Computed values

Calculations on GaSi3Th2 (space group Imm2, #44) with r²SCAN yield an E_form of -0.63 eV/atom. Calculations on ordered MnGa0.5Al0.5 (space group I4/mmm, #139) with r²SCAN yield a V/N of 14.0 A^3/atom. Calculations on CoFe6Pt (space group Pm-3, #200) with r²SCAN yield a net magnetization of 2.37 μB per atom. Calculations on La2MnO6Sr (space group Pmmn, #59) with r2SCAN+U yield a largest local moment of 2.56 μB, a magnetisation μ0M of 0.00 T and an energy by which FM order is favored over the best competing order of -22.2 meV per magnetic atom. Calculations on HfO5Ti3 (space group Cm, #8) with r2SCAN+U yield a computed Eg of 0.00 eV. Calculations on C4Sr3Te (space group C2/m, #12) with r2SCAN+rVV10 yield an incompressibility of 45 GPa. Calculations on InLa3O6 (space group R-3, #148) with HSE06 yield a computed direct band gap of 5.05 eV and a computed band gap with SOC of 4.95 eV. Calculations on Co3GaGe2Ti3 (space group P-62m, #189) with r²SCAN yield an incompressibility of 158 GPa. With r²SCAN, we obtain for Fe3HfNbW (space group R3m, #160) an E_form of -0.07 eV/atom. With r2SCAN+rVV10, we obtain for Br6PoRu (space group Fdd2, #43) a net magnetization of 0.00 μB per atom. With r2SCAN+rVV10, we obtain for HgNiSe2 (space group R-3m, #166) a net magnetization of 0.00 μB per atom. Calculations on BiO4Si2 (space group C2, #5) with r2SCAN+rVV10 yield a mass per unit volume of 4.78 g/cm^3, an E_compound − E_competing phases of 47 meV atom⁻¹, a cohesive energy of 5.94 eV/atom and a DOS at the Fermi level of 0.05 per eV per atom. Calculations on Si2Y5 (space group P21/m, #11) with r²SCAN (remark: the magnetic order is undecided) yield a net magnetization of 0.52 μB per atom. With r²SCAN, we obtain for La2O4Si (space group Pc, #7) a mass per unit volume of 5.37 g/cm^3, an E_compound − E_competing phases of 58 meV atom⁻¹ and a cohesive energy of 6.75 eV/atom. With r²SCAN, we obtain for BaHf5Sn3 (space group P4/mmm, #123) an E_form of -0.30 eV/atom. Calculations on B6MnScZr (space group Pbam, #55) (double counting: fixed, kelvin: 600) with PBEsol+DMFT at 600 K with a fixed double counting, paramagnetic yield a paramagnetic DMFT band gap of 0.0 eV, a m*/m_band (DMFT) of 1.20, a DMFT Sommerfeld coefficient Cel/T per formula unit of 4.4 mJ/(mol K²), a DMFT long-time local moment along one axis in the paramagnetic state, maximum over sites of 0.30 μB and a maximum DMFT instantaneous local moment √⟨m_z²⟩ of 1.88 μB. Calculations on Cr7Ge (space group Pm-3) with r²SCAN (remark: the magnetic order is undecided) yield a net magnetization of 0.26 μB per atom. With r²SCAN, we obtain for Fe3Sc2Si3 (space group Cmmm, #65) a V/N of 14.8 A^3/atom. Calculations on Al2Co (space group P-3m1, #164) with r²SCAN yield a largest local moment of 0.57 μB, a magnetisation μ0M of 0.00 T, a spin polarization ratio at the Fermi energy (absolute value) of 0.00 % and an energy by which FM order is favored over the best competing order of -11 meV per magnetic atom. Calculations on FeMg3O20Ru3Sb2Te (space group Cmm2, #35) with HSE06 yield a computed Eg of 0.73 eV. Calculations on Li4NbO5 (space group P-1) (start: HSE06) with DFT (HSE06) yield a bandgap of the HSE06 calculation used as input to G0W0 of 2.29 eV. Calculations on FeNb6O4 (space group P4/mmm, #123) with PBEsol yield an E_form of -1.47 eV/atom. Calculations on Ba2HfN5Re (space group Pnma, #62) with r²SCAN yield a V/N of 16.7 A^3/atom. Calculations on FePd2Ru (space group I4/mmm, #139) with r²SCAN yield an E_form of 0.09 eV/atom.